Relaxed structures from a DFT study of In on Hf's site near the interface of amorphous HfO2 on amorphous InGaZnO4

They can include metastable forms and reference structures, such as a clean host or a free molecule. Learned potentials proposed many of the starting structures, and made any amorphous part.

A periodic cell (Ga20Hf39In21O160Zn20, net moment 1 μB), relaxed in r2SCAN:
260
Lattice="11 0 0 0 11 0 0 0 26.3517" pbc="T T T"
O 7.864 1.055 0.064
O 6.045 8.408 0.107
In 1.717 9.326 0.231
O 4.386 5.713 0.432
O 5.178 0.096 0.466
Ga 0.875 4.347 0.716
O 3.431 8.275 0.663
In 9.528 2.171 0.883
O 10.386 5.613 0.897
Zn 5.227 2.032 0.985
O 0.201 7.977 1.123
O 7.626 9.784 1.536
Zn 6.976 7.513 1.59
O 7.184 5.442 1.67
In 4.838 9.572 1.815
In 1.882 1.053 1.903
In 9.693 9.564 1.86
O 0.739 10.307 1.854
O 0.754 2.854 1.989
O 1.845 5.373 1.992
Zn 7.258 0.606 2.064
O 3.657 2.167 2.2
Ga 8.994 5.522 2.234
In 3.635 6.612 2.188
O 8.777 7.462 2.32
O 6.602 2.434 2.367
Ga 0.648 6.778 2.472
O 9.219 3.677 2.643
O 9.241 0.885 2.657
Zn 6.166 4.234 2.838
O 5.353 7.753 2.786
O 3.201 10.457 2.83
Zn 2.952 3.789 2.904
O 1.984 7.836 3.132
O 5.845 10.865 3.404
O 4.512 4.899 3.475
O 10.461 5.94 3.65
Ga 1.62 9.626 3.578
Zn 4.232 0.95 3.711
Zn 8.128 2.463 3.834
In 0.098 3.853 3.792
O 10.314 9.302 3.931
O 1.221 0.624 4.1
O 7.657 5.973 4.529
In 9.111 7.606 4.523
In 10.184 0.388 4.592
O 1.993 3.998 4.595
In 5.778 7.16 4.748
Ga 6.825 10.368 4.85
O 3.665 6.818 4.973
O 7.27 8.637 5
O 6.793 3.232 5.081
O 8.163 0.656 5.241
O 10.193 2.643 5.2
O 3.738 1.729 5.401
O 2.068 9.442 5.442
In 3.638 4.804 5.574
Ga 7.263 4.8 5.892
In 2.015 0.627 6.094
Zn 5.427 2.151 6.075
Ga 2.989 8.014 6.143
O 5.965 0.07 6.348
O 5.634 5.587 6.329
O 9.901 7.523 6.482
O 10.954 10.748 6.499
O 4.74 8.459 6.758
Zn 0.375 8.805 6.77
Ga 10.622 3.064 6.944
Ga 7.729 0.968 7.084
O 0.067 4.774 7.44
O 8.336 4.884 7.395
O 1.802 7.442 7.41
Ga 4.861 10.136 7.491
O 0.989 1.932 7.61
O 3.273 4.509 7.606
Ga 9.75 6.103 7.595
O 6.441 2.217 7.737
Zn 5.546 6.94 7.744
O 3.133 10.737 7.727
O 9.177 2.166 7.762
Zn 1.729 5.624 8.115
O 8.445 10.593 8.083
In 10.391 0.396 8.441
O 7.205 7.244 8.679
O 0.575 9.539 8.837
In 7.794 3.456 8.926
O 5.733 10.407 9.081
Zn 2 2.285 9.173
Ga 4.192 4.529 9.29
O 4.522 6.44 9.304
O 10.255 6.675 9.336
In 7.585 9.157 9.255
Ga 2.348 9.998 9.262
Zn 5.498 1.421 9.439
O 3.927 2.658 9.553
O 6.098 4.46 9.996
O 3.622 8.902 9.996
O 2.394 5.413 10.117
Ga 10.896 8.333 10.084
O 2.126 0.462 10.302
O 7.163 1.937 10.298
O 10.102 0.944 10.406
O 8.983 3.96 10.605
In 6.347 6.567 10.566
Ga 3.147 7.141 10.57
O 9.268 9.04 10.599
Ga 9.627 5.679 10.783
O 1.365 2.788 10.949
Ga 4.96 9.842 10.971
O 1.397 7.922 11.076
O 6.477 8.736 11.072
O 5.029 0.668 11.291
In 8.339 0.641 11.379
Zn 0.631 0.538 11.575
In 3.351 1.854 11.588
O 8.198 6.451 11.62
Zn 6.818 3.353 11.711
Ga 1.723 4.444 11.666
O 10.988 5.187 11.901
O 4.559 6.801 11.933
O 3.535 3.946 12.101
In 9.915 3.216 12.451
O 0.183 9.872 12.539
In 8.649 8.458 12.58
O 4.379 9.579 12.764
O 7.97 2.163 12.887
Ga 4.48 5.241 12.912
Ga 1.054 8.278 12.997
O 8.003 10.483 13.016
O 6.229 4.553 13.115
O 10.8 1.51 13.177
O 2.644 0.967 13.322
O 1.991 6.61 13.373
O 10.383 7.44 13.389
Zn 5.554 8.267 13.397
O 1.183 3.869 13.563
Zn 7.799 5.794 13.714
O 7.233 7.628 13.822
O 9.406 4.577 13.991
Zn 10.34 10.693 14.004
Hf 0.253 5.686 14.151
Zn 3.26 10.255 14.175
Hf 1.445 2.091 14.47
Hf 7.438 0.959 14.615
O 4.306 5.426 14.732
O 1.829 8.902 14.684
O 5.664 2.233 15.027
O 4.775 8.252 15.188
In 3.044 7.067 15.282
Hf 5.731 4.207 15.388
O 8.995 10.884 15.379
O 0.686 0.317 15.526
O 8.426 2.357 15.726
O 7.377 5.23 15.676
O 6.122 10.838 15.729
O 2.889 2.586 15.829
O 0.088 2.8 15.903
O 1.623 5.547 15.856
O 10.193 6.025 15.913
O 3.399 10.698 16.072
Hf 9.207 4.269 16.198
Hf 4.536 1.26 16.506
Hf 10.011 1.168 16.582
Hf 5.828 9.04 16.729
Hf 1.311 9.707 16.712
O 7.514 8.07 16.911
O 10.792 8.268 17.116
O 2.375 7.872 17.18
O 5.418 4.258 17.318
Hf 1.781 3.393 17.443
Hf 0.609 6.417 17.426
O 10.884 4.336 17.649
O 5.064 7.404 17.828
O 10.472 10.609 17.829
O 5.848 1.461 18.03
O 8.311 4.622 17.963
Hf 6.756 6.102 18.11
Hf 9.037 8.765 18.128
O 3.476 2.301 18.247
O 9.331 1.996 18.301
O 2.242 10.284 18.342
O 5.111 9.902 18.512
O 1.034 2.006 18.625
O 2.119 5.151 18.565
O 7.961 10.416 18.566
Hf 3.52 8.508 18.981
Hf 5.218 3.219 19.137
O 8.111 7.185 19.176
Hf 9.833 3.798 19.306
O 10.588 6.123 19.312
Hf 9.649 0.437 19.64
Hf 6.298 0.242 19.737
Hf 2.545 0.867 19.655
O 5.833 5.307 19.664
O 1.651 7.785 19.703
O 9.969 8.914 19.977
O 6.839 2.506 20.153
O 4.55 1.274 20.358
Hf 1.381 5.774 20.369
O 8.634 4.793 20.543
O 0.494 0.184 20.602
O 4.261 7.594 20.622
O 2.979 9.933 20.604
O 0.425 4.037 20.73
O 9.675 2.22 20.766
O 4.169 3.834 20.778
O 8.094 0.178 20.929
Hf 9.258 6.712 20.894
Hf 0.789 9.134 21.034
O 2.263 2.001 21.373
O 5.973 9.92 21.434
Hf 4.675 5.728 21.563
Hf 7.535 3.537 21.722
O 0.155 7.027 21.755
O 7.893 7.833 21.849
Hf 0.373 2.24 21.866
O 2.552 5.94 21.981
Hf 4.169 9.228 22.23
Hf 4.119 2.336 22.305
O 6.512 5.206 22.263
Hf 7.888 9.782 22.391
O 2.071 8.693 22.601
O 10.056 9.559 22.568
O 4.022 0.225 22.829
O 6.155 2.42 22.869
O 8.956 5.656 22.868
O 5.078 7.388 23.071
O 4.147 4.288 23.2
O 8.703 2.901 23.257
O 0.602 0.815 23.45
Hf 1.526 6.963 23.441
O 0.398 3.398 23.519
Hf 7.247 6.724 23.544
O 8.502 0.121 24.017
O 7.246 8.761 24.115
O 3.252 2.12 24.287
Hf 9.688 4.423 24.338
Hf 10.389 10.421 24.368
O 3.954 9.267 24.501
O 6.11 0.306 24.563
Hf 7.3 1.996 24.572
O 0.094 6.022 24.603
O 2.949 6.339 24.7
Hf 4.114 0.242 24.855
O 5.885 5.841 24.867
O 0.602 8.634 24.883
Hf 1.194 2.068 24.997
Hf 3.999 4.351 25.164
O 8.477 6.35 25.27
Hf 4.576 7.423 25.298
O 8.24 3.6 25.616
O 5.566 3.067 25.719
Hf 7.263 10.025 25.785
O 10.782 0.816 25.92
O 10.743 3.354 25.926
Hf 10.149 7.276 25.864
O 9.292 9.255 25.906
O 2.261 3.689 26.01
O 2.373 0.389 26.111
Zn 6.866 4.849 26.217

A periodic cell (Ga20Hf39In21O160Zn20, charge +1), relaxed in r2SCAN:
260
Lattice="11 0 0 0 11 0 0 0 26.3517" pbc="T T T"
O 7.858 1.034 0.084
O 6.057 8.397 0.113
In 1.722 9.315 0.231
O 4.399 5.715 0.432
O 5.184 0.094 0.461
Ga 0.883 4.348 0.715
O 3.44 8.267 0.662
In 9.525 2.182 0.886
O 10.383 5.605 0.894
Zn 5.223 2.041 0.987
O 0.204 7.972 1.122
Zn 6.98 7.511 1.603
O 7.609 9.786 1.554
O 7.182 5.43 1.694
In 4.835 9.57 1.811
In 1.882 1.054 1.902
In 9.703 9.576 1.854
O 0.753 10.302 1.851
Zn 7.253 0.612 2.045
O 0.759 2.858 1.99
O 1.856 5.379 1.983
O 3.66 2.164 2.194
Ga 9.001 5.517 2.237
In 3.649 6.606 2.212
O 6.633 2.43 2.346
O 8.779 7.467 2.299
Ga 0.659 6.78 2.471
O 9.241 0.855 2.637
O 9.223 3.667 2.648
O 5.363 7.761 2.791
O 3.212 10.459 2.834
Zn 2.953 3.783 2.904
Zn 6.202 4.217 2.921
O 1.992 7.84 3.126
O 5.863 10.892 3.381
O 4.513 4.885 3.47
O 10.457 5.944 3.638
Ga 1.627 9.627 3.578
Zn 4.23 0.951 3.712
In 0.104 3.855 3.795
Zn 8.162 2.456 3.87
O 10.318 9.3 3.921
O 1.222 0.628 4.094
O 7.657 5.995 4.529
In 9.119 7.612 4.525
In 10.19 0.378 4.596
O 1.994 4.009 4.59
In 5.783 7.198 4.77
Ga 6.835 10.392 4.839
O 3.67 6.826 4.949
O 6.765 3.277 5.031
O 7.286 8.665 4.98
O 8.164 0.69 5.228
O 10.181 2.646 5.192
O 3.737 1.737 5.392
O 2.074 9.448 5.435
In 3.641 4.816 5.57
Ga 7.26 4.821 5.893
In 2.019 0.628 6.095
Zn 5.423 2.166 6.07
Ga 2.992 8.015 6.128
O 5.966 0.082 6.333
O 5.634 5.608 6.327
O 9.905 7.524 6.48
O 10.957 10.744 6.495
O 4.753 8.462 6.731
Zn 0.38 8.802 6.782
Ga 10.62 3.065 6.942
Ga 7.729 0.971 7.088
O 0.067 4.774 7.434
O 8.338 4.886 7.388
O 1.81 7.439 7.396
Ga 4.869 10.137 7.481
O 0.988 1.933 7.601
O 3.278 4.516 7.597
Ga 9.752 6.106 7.596
O 6.443 2.233 7.718
O 3.138 10.731 7.718
O 9.176 2.168 7.76
Zn 5.541 6.951 7.752
Zn 1.73 5.624 8.112
O 8.449 10.588 8.065
In 10.392 0.394 8.44
O 7.202 7.25 8.683
O 0.579 9.535 8.832
In 7.795 3.463 8.924
O 5.741 10.407 9.066
Zn 1.998 2.285 9.168
Ga 4.189 4.531 9.287
O 4.518 6.441 9.304
O 10.252 6.677 9.337
In 7.58 9.166 9.257
Ga 2.354 9.998 9.258
Zn 5.497 1.419 9.436
O 3.923 2.663 9.541
O 6.097 4.462 9.998
O 3.626 8.903 9.995
O 2.391 5.415 10.113
Ga 10.895 8.337 10.085
O 2.121 0.465 10.292
O 7.17 1.938 10.283
O 10.101 0.944 10.402
O 8.976 3.968 10.609
In 6.343 6.571 10.565
Ga 3.146 7.144 10.572
O 9.267 9.046 10.598
Ga 9.623 5.686 10.786
O 1.36 2.785 10.945
Ga 4.946 9.847 10.999
O 1.395 7.922 11.078
O 6.474 8.745 11.082
O 5.026 0.677 11.268
In 8.335 0.644 11.374
Zn 0.63 0.544 11.571
In 3.351 1.852 11.58
O 8.191 6.455 11.626
Zn 6.816 3.357 11.703
Ga 1.718 4.441 11.658
O 10.985 5.189 11.903
O 4.561 6.788 11.931
O 3.528 3.942 12.099
In 9.907 3.221 12.45
O 0.195 9.881 12.544
In 8.635 8.458 12.574
O 4.35 9.544 12.769
O 7.96 2.164 12.884
Ga 4.479 5.23 12.91
Ga 1.051 8.281 12.998
O 8.018 10.489 13.019
O 6.23 4.549 13.124
O 10.787 1.513 13.177
O 2.637 0.969 13.317
O 1.985 6.616 13.382
O 10.376 7.444 13.387
Zn 5.539 8.255 13.393
O 1.176 3.871 13.563
Zn 7.794 5.8 13.716
O 7.223 7.633 13.834
O 9.398 4.58 13.995
Zn 10.319 10.691 13.994
Hf 0.25 5.688 14.148
Zn 3.246 10.253 14.159
Hf 1.434 2.089 14.459
Hf 7.435 0.965 14.612
O 4.3 5.416 14.732
O 1.821 8.898 14.699
O 5.661 2.233 15.025
O 4.792 8.223 15.207
In 3.042 7.061 15.283
Hf 5.734 4.208 15.383
O 8.987 10.886 15.385
O 0.679 0.316 15.528
O 8.421 2.36 15.729
O 7.374 5.241 15.693
O 6.116 10.84 15.732
O 2.883 2.578 15.824
O 0.085 2.802 15.905
O 1.624 5.535 15.864
O 10.196 6.027 15.914
O 3.398 10.689 16.063
Hf 9.207 4.271 16.194
Hf 4.521 1.258 16.488
Hf 10.008 1.166 16.58
Hf 5.834 9.042 16.726
Hf 1.307 9.705 16.704
O 7.513 8.059 16.922
O 10.791 8.268 17.122
O 2.375 7.866 17.185
O 5.418 4.254 17.317
Hf 1.78 3.402 17.43
Hf 0.61 6.416 17.426
O 10.883 4.337 17.65
O 5.059 7.412 17.835
O 10.465 10.61 17.836
O 5.827 1.446 18.033
O 8.315 4.621 17.969
Hf 6.777 6.1 18.098
Hf 9.041 8.765 18.134
O 3.475 2.3 18.244
O 9.337 1.996 18.307
O 2.247 10.282 18.339
O 5.115 9.893 18.521
O 1.04 2.013 18.625
O 2.12 5.15 18.567
O 7.955 10.415 18.575
Hf 3.508 8.508 18.98
Hf 5.214 3.224 19.131
O 8.118 7.18 19.179
Hf 9.836 3.798 19.309
O 10.59 6.118 19.317
Hf 9.644 0.438 19.644
Hf 6.3 0.234 19.75
Hf 2.537 0.867 19.651
O 5.837 5.309 19.66
O 1.649 7.784 19.708
O 9.967 8.912 19.984
O 6.833 2.496 20.148
O 4.543 1.264 20.358
Hf 1.384 5.767 20.369
O 0.489 0.186 20.603
O 8.634 4.79 20.551
O 4.262 7.597 20.626
O 2.969 9.93 20.609
O 0.427 4.032 20.734
O 9.663 2.223 20.777
O 4.168 3.831 20.772
O 8.091 0.175 20.939
Hf 9.26 6.708 20.897
Hf 0.788 9.132 21.038
O 2.262 1.997 21.375
O 5.97 9.915 21.439
Hf 4.679 5.723 21.556
Hf 7.541 3.52 21.717
O 0.156 7.025 21.76
Hf 0.371 2.237 21.868
O 7.888 7.827 21.852
O 2.556 5.939 21.981
Hf 4.164 9.216 22.227
Hf 4.115 2.332 22.299
O 6.514 5.193 22.265
Hf 7.896 9.776 22.398
O 2.07 8.689 22.608
O 10.049 9.558 22.578
O 4.024 0.221 22.823
O 6.154 2.411 22.87
O 8.961 5.657 22.875
O 5.08 7.372 23.074
O 4.146 4.281 23.193
O 8.691 2.903 23.273
Hf 1.523 6.955 23.441
O 0.6 0.809 23.455
O 0.393 3.392 23.521
Hf 7.251 6.714 23.541
O 8.498 0.113 24.035
O 7.245 8.751 24.118
O 3.253 2.116 24.283
Hf 9.685 4.418 24.35
Hf 10.391 10.42 24.379
O 3.959 9.261 24.499
O 6.108 0.301 24.56
Hf 7.285 1.998 24.575
O 0.091 6.021 24.61
O 2.952 6.331 24.704
Hf 4.11 0.237 24.854
O 5.877 5.824 24.87
O 0.593 8.634 24.888
Hf 1.193 2.066 24.999
Hf 3.999 4.344 25.153
O 8.469 6.334 25.278
Hf 4.573 7.419 25.3
O 8.241 3.585 25.641
O 5.569 3.062 25.714
Hf 7.256 10.018 25.776
O 10.776 0.819 25.926
O 10.748 3.355 25.927
Hf 10.142 7.269 25.872
O 9.284 9.254 25.928
O 2.267 3.685 26.007
O 2.373 0.383 26.107
Zn 6.863 4.846 26.237

A periodic cell (Ga20Hf39In21O160Zn20, charge -1), relaxed in r2SCAN:
260
Lattice="11 0 0 0 11 0 0 0 26.3517" pbc="T T T"
O 7.866 1.046 0.052
O 6.05 8.398 0.107
In 1.726 9.316 0.223
O 4.385 5.709 0.434
O 5.182 0.087 0.457
Ga 0.879 4.343 0.712
O 3.436 8.264 0.666
In 9.522 2.171 0.874
O 10.389 5.608 0.896
Zn 5.237 2.026 0.985
O 0.207 7.973 1.115
O 7.628 9.78 1.531
Zn 6.98 7.5 1.592
O 7.184 5.427 1.69
In 4.843 9.565 1.808
O 0.747 10.302 1.841
In 1.885 1.047 1.895
In 9.697 9.57 1.85
O 0.768 2.854 1.986
O 1.849 5.371 1.983
Zn 7.267 0.603 2.055
O 3.663 2.155 2.189
Ga 8.997 5.519 2.236
In 3.646 6.6 2.205
O 6.63 2.43 2.339
O 8.787 7.462 2.305
Ga 0.651 6.772 2.461
O 9.259 0.87 2.638
O 9.23 3.67 2.639
O 5.364 7.753 2.787
O 3.204 10.448 2.821
Zn 2.95 3.773 2.894
Zn 6.193 4.211 2.906
O 1.983 7.831 3.124
O 5.847 10.867 3.385
O 4.506 4.879 3.462
O 10.465 5.939 3.642
Ga 1.618 9.621 3.568
Zn 4.229 0.938 3.707
Zn 8.149 2.451 3.835
In 0.106 3.852 3.789
O 10.332 9.305 3.917
O 1.231 0.627 4.088
O 7.671 5.999 4.527
In 9.13 7.613 4.516
In 10.198 0.388 4.59
O 1.996 4.003 4.584
In 5.793 7.199 4.762
Ga 6.84 10.391 4.83
O 3.675 6.821 4.938
O 6.771 3.283 5.008
O 7.3 8.666 4.977
O 8.172 0.69 5.217
O 10.202 2.643 5.194
O 3.741 1.738 5.384
O 2.075 9.441 5.425
In 3.649 4.81 5.555
Ga 7.271 4.815 5.883
In 2.026 0.626 6.09
Zn 5.433 2.166 6.059
Ga 3.001 8.013 6.116
O 5.967 0.095 6.309
O 5.645 5.606 6.312
O 9.923 7.524 6.47
O 10.97 10.748 6.489
O 4.766 8.465 6.697
Zn 0.394 8.804 6.78
Ga 10.639 3.063 6.943
Ga 7.742 0.976 7.08
O 0.084 4.776 7.42
O 8.354 4.886 7.375
O 1.824 7.433 7.385
Ga 4.88 10.139 7.461
O 1.007 1.931 7.601
O 3.285 4.499 7.575
Ga 9.767 6.106 7.587
O 6.476 2.253 7.684
Zn 5.558 6.959 7.732
O 3.141 10.714 7.7
O 9.2 2.164 7.758
O 8.469 10.582 8.04
Zn 1.749 5.618 8.11
In 10.404 0.391 8.44
O 7.213 7.26 8.665
O 0.596 9.532 8.825
In 7.803 3.463 8.918
O 5.766 10.418 9.016
Zn 2.019 2.277 9.171
In 7.564 9.185 9.246
Ga 4.207 4.524 9.266
O 4.517 6.433 9.255
O 10.275 6.676 9.323
Ga 2.38 9.984 9.256
Zn 5.502 1.385 9.441
O 3.937 2.663 9.534
O 6.11 4.465 9.983
O 3.658 8.893 9.979
O 2.406 5.391 10.101
Ga 10.905 8.339 10.084
O 2.139 0.456 10.28
O 7.186 1.94 10.267
O 10.104 0.923 10.405
O 9.032 3.953 10.57
In 6.342 6.584 10.552
Ga 3.163 7.133 10.557
O 9.272 9.038 10.585
Ga 9.647 5.677 10.768
O 1.357 2.762 10.945
O 1.412 7.913 11.06
O 6.487 8.76 11.058
Ga 4.924 9.824 11.105
O 5.049 0.653 11.287
In 8.326 0.633 11.366
Zn 0.649 0.55 11.568
In 3.383 1.823 11.577
O 8.201 6.431 11.591
Zn 6.797 3.324 11.693
Ga 1.731 4.417 11.651
O 0.006 5.185 11.891
O 4.563 6.72 11.868
O 3.525 3.904 12.117
In 9.917 3.207 12.431
O 0.228 9.881 12.533
In 8.619 8.437 12.552
O 4.239 9.385 12.768
O 7.965 2.152 12.877
Ga 4.486 5.208 12.894
Ga 1.075 8.278 12.99
O 8.032 10.479 13.017
O 6.229 4.514 13.113
O 10.793 1.507 13.18
O 2.643 0.959 13.315
O 1.999 6.609 13.374
O 10.391 7.439 13.357
Zn 5.531 8.23 13.493
O 1.178 3.861 13.562
Zn 7.801 5.771 13.689
O 7.241 7.596 13.808
O 9.413 4.568 13.974
Zn 10.324 10.676 13.977
Hf 0.259 5.687 14.131
Zn 3.271 10.238 14.164
Hf 1.446 2.079 14.459
Hf 7.44 0.949 14.612
O 4.319 5.43 14.715
O 1.804 8.88 14.716
O 5.666 2.228 15.033
In 3.046 7.068 15.282
O 4.765 8.242 15.305
Hf 5.73 4.204 15.385
O 8.995 10.872 15.377
O 0.679 0.309 15.523
O 8.435 2.347 15.717
O 7.384 5.206 15.66
O 6.123 10.833 15.739
O 2.892 2.584 15.824
O 0.097 2.792 15.908
O 1.631 5.538 15.854
O 10.202 6.017 15.899
O 3.376 10.711 16.061
Hf 9.21 4.266 16.184
Hf 4.536 1.248 16.501
Hf 10.014 1.157 16.572
Hf 1.318 9.696 16.698
Hf 5.836 9.033 16.766
O 7.52 8.038 16.918
O 10.793 8.257 17.119
O 2.377 7.855 17.204
O 5.423 4.274 17.324
Hf 1.779 3.385 17.432
Hf 0.616 6.41 17.416
O 10.887 4.333 17.648
O 10.46 10.6 17.829
O 5.097 7.408 17.923
O 5.851 1.466 18.031
O 8.318 4.614 17.958
Hf 6.742 6.106 18.126
Hf 9.038 8.749 18.126
O 3.476 2.296 18.244
O 9.329 1.984 18.297
O 2.24 10.274 18.344
O 5.085 9.924 18.527
O 1.035 1.998 18.623
O 2.121 5.139 18.567
O 7.945 10.393 18.562
Hf 3.525 8.498 18.989
Hf 5.215 3.217 19.132
O 8.116 7.177 19.189
Hf 9.825 3.79 19.294
O 10.592 6.121 19.312
Hf 9.645 0.426 19.633
Hf 2.543 0.858 19.646
Hf 6.29 0.241 19.73
O 5.837 5.292 19.689
O 1.657 7.776 19.722
O 9.972 8.907 19.979
O 6.835 2.503 20.154
O 4.546 1.271 20.361
Hf 1.381 5.763 20.363
O 8.637 4.788 20.546
O 0.488 0.181 20.601
O 2.968 9.929 20.616
O 0.42 4.028 20.728
O 4.253 7.594 20.654
O 9.669 2.211 20.761
O 4.16 3.827 20.778
O 8.091 0.168 20.922
Hf 9.261 6.707 20.893
Hf 0.793 9.129 21.035
O 2.26 1.992 21.371
O 5.971 9.914 21.443
Hf 4.673 5.718 21.566
Hf 7.532 3.535 21.718
O 0.153 7.019 21.761
Hf 0.369 2.233 21.855
O 7.892 7.825 21.854
O 2.547 5.924 21.983
Hf 4.167 9.216 22.233
Hf 4.114 2.327 22.299
O 6.511 5.2 22.274
Hf 7.883 9.775 22.386
O 2.07 8.684 22.61
O 10.056 9.552 22.569
O 4.018 0.218 22.829
O 6.152 2.413 22.866
O 8.956 5.651 22.873
O 5.083 7.38 23.087
O 4.148 4.28 23.201
O 8.697 2.899 23.256
O 0.602 0.808 23.446
Hf 1.525 6.951 23.436
O 0.391 3.389 23.515
Hf 7.245 6.717 23.55
O 8.503 0.118 24.009
O 7.251 8.755 24.117
O 3.249 2.115 24.284
Hf 9.684 4.418 24.338
Hf 10.388 10.416 24.363
O 3.952 9.26 24.508
O 6.111 0.299 24.554
Hf 7.297 1.99 24.565
O 0.093 6.015 24.606
O 2.949 6.33 24.7
Hf 4.114 0.237 24.851
O 5.888 5.827 24.877
O 0.599 8.63 24.882
Hf 1.192 2.064 24.99
Hf 4.001 4.345 25.163
O 8.477 6.344 25.275
Hf 4.576 7.411 25.304
O 8.239 3.593 25.62
O 5.567 3.057 25.714
Hf 7.261 10.02 25.781
O 10.78 0.815 25.914
O 10.744 3.353 25.924
Hf 10.148 7.272 25.863
O 9.292 9.253 25.904
O 2.261 3.684 26.003
O 2.372 0.383 26.104
Zn 6.856 4.832 26.238
